Calculated properties

Task: estimate the PBE result for MoSiC2 (P-4m2) ((001) in-plane biaxial strain of +1%).
Answer: volume 12.0 Å³/atom